We ran DFT-PBEsol on Mg3Cd2Zn3S8 [Cmm2] and found that its volume is 21.8 Å³/atom.

When Lu2IrCoC2 [Pmmm] is calculated with DFT (r2SCAN) (remark: doubtful: it includes the strain energy of another functional's geometry), the formation energy is -0.54 eV/atom.

When Al2NP [R3m] (+0.5% strain applied along the [11-20] axis) is calculated with PBE+D3(BJ), the volume is 14.9 Å³/atom.

We ran DFT-PBE on Zr3TaAl2C2 [P3m1] (-1.5% strain applied along the [0001] axis) and found that its calculated band gap is 0.00 eV.

We ran PBE0@PBE on Mg4GeSiO8 [P3m1] and found that its calculated band gap is 6.58 eV.

When Hf4Si3Ge [P2/m] is calculated with rev-vdW-DF2 (remark: doubtful), the formation energy is -0.47 eV/atom.

When a 2D slab of In3GaS4 (isotropic in-plane strain of -1%) is calculated with SevenNet-0 (machine-learned potential), the energy relative to the unstrained cell is 1.667 meV/atom and the mean in-plane stress, positive in tension is -0.852 N/m.

When LaRhSi3 [I4mm] is calculated with PET-OMat-S (machine-learned potential), the volume is 18.1 Å³/atom.

When Pd2LiBi [Fm-3m] is calculated with SevenNet-0 (machine-learned potential), the volume is 17.7 Å³/atom.

We ran non-SCC DFTB (tight binding) on SiC [Amm2] ((001) plane strained biaxially by +2%) and found that its lowest optical phonon at the zone centre (negative if imaginary) is 243.2 cm⁻¹.

When Co [Fd-3m] is calculated with MEAM (force field) (remark: without LO-TO splitting), the highest zone-center phonon frequency is 424 cm-1.

When Ta2AsP [P-6m2] is calculated with DFT (r2SCAN), the density of states within about 0.2 eV of the Fermi level is 0.149 states/eV per atom.